Simulation summary

## rearranged form of amorphous Al2O3 with OH, recoil ejection of H2O from the surface, kick along the outward normal to the group H2O as a whole, which has 1 O-Al bond to the surface and whose O lies 1.98 Å below the highest atom, 1.11 nm² cell at 0 K, one trajectory after a recoil of 1.923 eV
r2SCAN molecular dynamics results
remark: may be off, as the trajectory didn't conserve energy well; a learned potential made the glass
max. displacement in the slab as the H2O group gets clear: 1.24 Å